We ran rev-vdW-DF2//r2SCAN+rVV10 on the etch step (*O)3SiF + HF(g) + NH3(g) → (*O)2SiF2 + *OH + NH3(g) (HF breaking the Si-O back bond, with NH3 as the proton's relay) on α-quartz SiO₂(101̄0) with 7.6 × 10¹⁴ vicinal silanols cm⁻² (cell area 1.31 nm²) (remark: not checked against measurements; a proton is already shared or passed in the adsorbed state; the reference surface relaxed to a lower form) and found that its co-adsorption energy of the two reactant molecules (negative if bound) is -2.05 eV. When the etch step (*N)SiF3 + HF(g) + NH3(g) → *NH + NH3(g) + SiF4(g) (HF breaking the last Si-N back bond, with NH3 as the proton's relay; once the site has reacted with 2 HF) on amorphous Si₃N₄ with NH₂ and NH surface densities of 4.3 and 4.3 nm⁻² (initial coordination shell of the reacting Si: 3 F at 1.58, 1.58 and 1.58 Å plus 1 N at 1.67 Å, scissile bond 1.67 Å, supercell area 1.16 nm²) is calculated with r2SCAN+rVV10 (remark: not checked against measurements; one patch of a glass that a learned potential made; one site of one small amorphous model; the surface is metastable, as it has a lower form), the co-adsorption energy of the two reactant molecules (negative if bound) is -1.42 eV.